When a neutral P vacancy (site 1 of 4) in Al3NP2 (P3m1) (48-atom cell, from the pure elements) is calculated with HSE06 (remark: doubtful: it includes the strain energy of another functional's geometry), the energy of formation is 3.2 eV.